Calculations on a (11-20) slab of Zn3MgS3Se (No. 156) (3.9 Å thick) with MS1 yield an IP of 6.36 eV. Calculations on Na substituting for Sr in LiSrBi (Pnma) (1 in 8) with PBEsol yield a substitution energy of 1.47 eV. Calculations on a (100) slab of InNb8 (No. 139) (14.7 Å thick) with r2SCAN yield a WF of 3.86 eV. Calculations on a (001) slab of AuZr2C (No. 63) (4.7 Å thick) with HSE06 yield an electronic density of states near the Fermi level (within about 0.2 eV) of 0.489 states/eV per atom. Calculations on a (11-20) slab of LaSeF (No. 194) (8.4 Å thick) with PBEsol yield an E_surf of 0.77 J m⁻². With TASK, we obtain for a (11-20) slab of Ga5P2Sb3 (No. 160) (4.1 Å thick) an EA of 3.26 eV. With HISS, we obtain for a (110) slab of Au2Sc3Mg (No. 123) (9.7 Å thick) an electronic density of states near the Fermi level (within about 0.2 eV) of 0.605 states/eV per atom. Calculations on W substituting for Mo (8-fold site) in Mo5Ge3C (P63/mcm) (1 in 20) with HSE06 yield a substitution energy of 0.65 eV. Calculations on the (110) surface of Au5Zn2Al2 (C2/m) (8.2 Å film) with TM yield a calculated band gap Eg of 0.00 eV. Calculations on neutral antisite Ti on the Nb sublattice in Ti3NbHfC5 (No. 160) (simulation box of 40 atoms) with r2SCAN yield an average outward displacement of the defect's nearest neighbors of -0.020 Å and a largest host-atom relaxation distance of 0.024 Å. With r2SCAN, we obtain for a Mg dopant on a Ta site in L12 Rh3Ta (No. 221) (1 out of 8) an electronic density of states near the Fermi level (within about 0.4 eV) of 0.635 states/eV per atom. Calculations on HgCaSrAs2 (No. 36) with MACE-MPA-0 (machine-learned potential) yield a B0 of 45 GPa. With HISS, we obtain for the (100) surface of Ir4CuGa3 (I4/mmm) (4.2 Å film) a WF of 5.02 eV. With HSE06+D3, we obtain for Pt2SnSe6 (No. 162) a calculated minimum vertical band gap of 1.422 eV and a hole effective mass mh* harmonically averaged over directions of 0.713 m_e. With SOGGA, we obtain for the (100) surface of Fr2TaOCl5 (I4mm) (10.6 Å film) a calculated minimum vertical band gap of 2.619 eV. Calculations on a Ni dopant on a Pt site in PtAs (No. 164) (1 out of 18) with SevenNet-l3i5 (machine-learned potential) yield a substitution energy of 0.96 eV. With r2SCAN, we obtain for a neutral Ru monovacancy (site 2 of 3) in Al3Ru5Ta2 (No. 2) (simulation box of 30 atoms) an average outward displacement of the defect's nearest neighbors of -0.054 Å and a largest host-atom relaxation distance of 0.069 Å. With r2SCAN, we obtain for a Ba dopant on a Rb site in VRb2Cl4Br2 (No. 139) (1 out of 8) a lattice constant a of 7.108 Å, a unit cell dimension c of 10.25 Å and a ⟨dNN⟩ (dopant site, 12-fold coordination) of 3.483 Å. Calculations on Ti2TaMoCo12 (Fmm2) with r2SCAN (remark: doubtful) yield a magnetization M of 0.87 μ_B/atom. With LDA, we obtain for a (10-10) slab of Zn3PdPt2Zr3 (No. 189) (6.2 Å thick) (remark: doubtful: it includes the strain energy of another functional's geometry) an E_surf of 2.50 J m⁻². Calculations on a neutral O monovacancy (site 6 of 8) in ZnSn6CdO8 (No. 6) (32-atom cell, μi = μi(pure element)) with HSE06+D3(BJ) (remark: doubtful: it includes the strain energy of another functional's geometry) yield a formation energy of 2.91 eV. Calculations on a Si dopant on a Ge site (site 1 of 3) in Cu4La2Ge3As (No. 99) (1 out of 9) with LDA yield an electronic density of states near the Fermi level (within about 0.4 eV) of 0.247 states/eV per atom. Calculations on a neutral Zn monovacancy in InZnPd2 (No. 225) (simulation box of 32 atoms) with r²SCAN+SOC yield an electronic density of states near the Fermi level (within about 0.4 eV) of 0.371 states/eV per atom. With PBEsol, we obtain for Mg2Pb2As2O8ClF (No. 5) an effective mass of electrons of 1.31 m_e.